First-principles data

reaction Sc(CH3C(O)CHC(CH2)O)* → Sc* + CH3C(O)CHC(CH2)O* on Sc/Si-terminated ScSi(010) (axes c < a < b) by rev-vdW-DF2 (remark: the saddle has no imaginary mode on a rigid slab) => breaking Sc-O bond distance at the TS 4.19 Å, net Bader charge of the adsorbate at the transition state -1.07 e, ZPE correction to the forward barrier 0.04 eV